Simulation summary

| Compound | Symmetry | System | Method | Remark | Result | experimental value |
|---|---|---|---|---|---|---|
| Ba₃Sc₄O₉ | R-3, #148 | - | r²SCAN | doubtful: the cell's symmetry or starting geometry may have kept it from a lower structure | minimum optical phonon frequency ω_min at the Γ point (imaginary modes negative) -56.16 cm-1; average ε_∞ 4.330 | - |
| CdYZn₄ | P6/mmm, #191 | on the lattice of MgYZn4 | HSE | - | calculated E_g 0.00 eV | - |
| cubic perovskite strontium ferrate(IV) | - | - | r²SCAN | - | cell length a 3.828 Å; density 5.670 g/cc; average nearest-neighbor distance ⟨d_NN⟩ 2.072 Å; shortest O–neighbor distance in the first coordination shell 1.914 Å; maximum first-shell bond length around oxygen 1.914 Å | a = 3.85 Å (perovskite), density = 5.488 g/cm³ (perovskite, from unit-cell volume) |
| MnCo | Pmma, #51 | +0.5% biaxial strain in the (001) plane | r²SCAN | - | minimum optical phonon frequency ω_min at the Γ point (imaginary modes negative) 155.6 cm-1 | - |
| Al₂Rh | Pmmm, #47 | - | PBEsol+DMFT | - | highest long-lived on-site d-electron moment in the paramagnetic (PM) phase 0.019 μ_B; maximum short-time (τ = 0) d-shell moment 1.111 μ_B; QP mass enhancement 1.047 | - |
| MoSiGe | P3₂12, #153 | at 3 GPa | r²SCAN | doubtful: the gap is so narrow that the bands may be crossed or inverted | calculated E_g^dir 0.560 eV | - |
| Cu₄Zn₂Si₂Se₇S | Pm, #6 | - | r²SCAN | - | formation enthalpy -0.51 eV/atom | - |
| Li₃Ga | Fm-3m, #225 | -3.6% biaxial strain in the (110) plane | HSEsol | - | calculated E_g 0.00 eV | - |
| KBaAgVSe₄ | I-4, #82 | - | HSE | doubtful | calculated E_g 0.53 eV | - |
| HfTi₂In | P4/mmm, #123 | - | PET-MAD-S 1.6 (machine-learned potential) | - | formation enthalpy -0.16 eV/atom | - |
| Ge₂NiCl₆ | P-3, #147 | - | HSE | - | largest on-site spin moment 1.675 μ_B | - |
| BaAuAl₂Ge | I4mm, #107 | - | rev-vdW-DF2 | - | calculated E_g 0.00 eV | - |